DFT results

LDA predicts that Mg2ZnNiO4 (Cmmm) (remark: not the ground state; doubtful: it includes the strain energy of another functional's geometry) has an energy of mixing from Mg3NiO4 and Zn3NiO4 in the Cmmm structure of -20.13 meV/atom.
LDA gives MgZn2NiO4 (Cmmm) (remark: doubtful: it includes the strain energy of another functional's geometry) an energy of mixing from Mg3NiO4 and Zn3NiO4 in the Cmmm structure of 0.751 meV/atom.